At the DFT (PBEsol) level, a neutral Ti vacancy in TiCoAl (Cmcm) (36-atom cell) shows a density of states N(E) averaged over approximately E<sub>F</sub> ± 0.4 eV of 0.842 states/eV per atom.
According to HSEsol, manganese substituting for cobalt (MnCo) in Co<sub>2</sub>AlSi<sub>2</sub> (P-3m1) (1 in 12) has a density of states N(E) averaged over approximately E<sub>F</sub> ± 0.4 eV of 0.288 states/eV per atom.
At the HSE06 hybrid DFT level, MoPt<sub>6</sub>Pd (P4/mmm) shows a density of states N(E) averaged over approximately E<sub>F</sub> ± 0.4 eV of 0.735 states/eV per atom.
At the rev-vdW-DF2+SOC level, Sn substituting for Ga in D03 Fe3Ga (Fm-3m) (25% Sn) shows a density of states N(E) averaged over approximately E<sub>F</sub> ± 0.4 eV of 0.995 states/eV per atom, a cell spin magnetic moment of 24.83 μB, a maximum atom-resolved spin moment of 2.482 μB and a maximum on-site orbital magnetic moment (absolute value) of 0.085 μB.
According to r²SCAN+SOC, manganese substituting for cobalt (MnCo) in Co<sub>3</sub>Si (P6<sub>3</sub>/mmc) (1 in 18) has a density of states N(E) averaged over approximately E<sub>F</sub> ± 0.4 eV of 0.990 states/eV per atom, a cell spin magnetic moment of 22.77 μB, a maximum atom-resolved spin moment of 2.831 μB and a maximum on-site orbital magnetic moment (absolute value) of 0.065 μB.
According to r2SCAN meta-GGA, Pt<sub>5</sub>Pd<sub>2</sub>Zn (Pbam) has a density of states N(E) averaged over approximately E<sub>F</sub> ± 0.4 eV of 1.037 states/eV per atom.
At the r2SCAN meta-GGA level, cadmium substituting for zinc (CdZn) in YHfZn<sub>2</sub> (P4/mmm) (1 in 16) shows a density of states N(E) averaged over approximately E<sub>F</sub> ± 0.4 eV of 0.624 states/eV per atom.
According to DFT (PBEsol), ruthenium substituting for molybdenum (RuMo) in W<sub>2</sub>MoAl<sub>3</sub>N<sub>6</sub> (P3m1) (1 in 4) (remark: doubtful: the cells may differ in a second way, such as a distortion that only some of them made, so their differences needn't come from the stated change) has a density of states N(E) averaged over approximately E<sub>F</sub> ± 0.4 eV of 0.350 states/eV per atom, a cell spin magnetic moment of 0.000 μB and a maximum atom-resolved spin moment of 0.000 μB.
At the TM level, La2Cu2GeSn (P-6m2) shows a density of states N(E) averaged over approximately E<sub>F</sub> ± 0.4 eV of 0.533 states/eV per atom.
At the rVV10 level, a neutral vacancy on the titanium sublattice (VTi) (site 2 of 2) in Ti<sub>6</sub>CuAl (P-6m2) (24-atom cell) shows a density of states N(E) averaged over approximately E<sub>F</sub> ± 0.4 eV of 1.354 states/eV per atom.
At the DFT-LDA level, SbN<sub>2</sub>Te<sub>2</sub> (P-1) shows a density of states N(E) averaged over approximately E<sub>F</sub> ± 0.4 eV of 0.410 states/eV per atom.
At the DFT (PBEsol) level, Mo substituting for Zr in Zr2Rh2Au (P4/mbm) (1 in 12) shows a density of states N(E) averaged over approximately E<sub>F</sub> ± 0.4 eV of 0.707 states/eV per atom.
At the DFT (PBEsol) level, a neutral vacancy on the niobium sublattice (VNb) in Nb<sub>3</sub>Mo<sub>3</sub>CoAl (R3) (32-atom cell) shows a density of states N(E) averaged over approximately E<sub>F</sub> ± 0.4 eV of 1.035 states/eV per atom, a spin polarization P close to the Fermi level of 0.69 %, a cell spin magnetic moment of 4.251 μB and a maximum atom-resolved spin moment of 0.945 μB.
At the r2SCAN meta-GGA level, Mg<sub>2</sub>Sc<sub>3</sub>Ag (P4/mmm) shows a density of states N(E) averaged over approximately E<sub>F</sub> ± 0.4 eV of 0.943 states/eV per atom.
According to r2SCAN meta-GGA, Y<sub>17</sub>SbB<sub>36</sub> (R-3m) has a density of states N(E) averaged over approximately E<sub>F</sub> ± 0.4 eV of 0.265 states/eV per atom.
At the vdW-DF-C09 level, MgCuAgGeO<sub>4</sub> (I-4) shows a density of states N(E) averaged over approximately E<sub>F</sub> ± 0.4 eV of 0.586 states/eV per atom.
At the WC level, MnFe<sub>8</sub>Pt<sub>2</sub>Pd (Pm) (remark: not the ground state) shows a density of states N(E) averaged over approximately E<sub>F</sub> ± 0.4 eV of 1.079 states/eV per atom, a spin polarization P close to the Fermi level of -42.54 % and a maximum atom-resolved spin moment of 3.234 μB.
At the r2SCAN meta-GGA level, Nb12Cu3Pb (Fm-3) shows a density of states N(E) averaged over approximately E<sub>F</sub> ± 0.4 eV of 1.194 states/eV per atom and a ΔE<sub>mix</sub> vs. Pm-3n Nb<sub>3</sub>Cu and Pm-3n Nb<sub>3</sub>Pb of 34.59 meV/atom.
At the WC level, B2 NiMn shows a density of states N(E) averaged over approximately E<sub>F</sub> ± 0.4 eV of 0.807 states/eV per atom, a spin polarization P close to the Fermi level of -41.42 % and a maximum atom-resolved spin moment of 3.371 μB.
According to HLE17, Mn substituting for Ru in RuPd7 (Fm-3m) (1 in 4) has a density of states N(E) averaged over approximately E<sub>F</sub> ± 0.4 eV of 1.052 states/eV per atom, a spin polarization P close to the Fermi level of -37.20 % and a maximum atom-resolved spin moment of 4.389 μB.
At the rVV10 level, ordered TaWS<sub>0.5</sub>Se<sub>3.5</sub> (Pm) shows a density of states N(E) averaged over approximately E<sub>F</sub> ± 0.4 eV of 0.514 states/eV per atom.
According to SCAN+rVV10, a neutral vacancy on the tantalum sublattice (VTa) in TaCoAl<sub>5</sub> (P4/mmm) (28-atom cell) has a density of states N(E) averaged over approximately E<sub>F</sub> ± 0.4 eV of 0.378 states/eV per atom.
At the r²SCAN+SOC level, La<sub>12</sub>Y<sub>3</sub>In (P4/mmm) shows a density of states N(E) averaged over approximately E<sub>F</sub> ± 0.4 eV of 1.387 states/eV per atom.
At the HSE06 hybrid DFT level, zinc substituting for platinum (ZnPt) in Ru<sub>3</sub>PtPd<sub>2</sub>Si<sub>3</sub> (Pm) (1 in 4) shows a density of states N(E) averaged over approximately E<sub>F</sub> ± 0.4 eV of 0.454 states/eV per atom.